crystal; case; method; remark; Δz of NH3 at 125.02 fs [Å]
non-crystalline Si3N4 with NH2 and NH, rearranged, then with added HCl at an areal density of 3.4 nm⁻²; recoil ejection of NH3 from the surface, NH3 launched as a whole with 4.206 eV along the outward normal, its N having 1 bond to surface Si and lying 2.00 Å below the outermost atom, 1.16 nm² surface cell, T = 0 K, single trajectory; r²SCAN molecular dynamics; "may be off, as the trajectory didn't conserve energy well; a learned potential made the glass"; 3.51